Calculated properties

crystal & functional & Hirshfeld charge on the Rh in the first product [e] & C-H distance (new bond in the second product) [Å] & C-H Mayer bond order (new bond in the second product) & Hirshfeld charge on the C in the second product [e] \\
\hline
gas-phase abstraction Rh(EtCp)(CO)2 + CH3 → Rh(cyclo[C(CH2CH2)CHCHCHCH])(CO)2 + CH4 & ωB97X-D3(BJ) & 0.21 & 1.10 & 1.00 & -0.17 \\